SiBi4Te7 (No. 164) by rev-vdW-DF2 → cell volume per atom 33 Å3/atom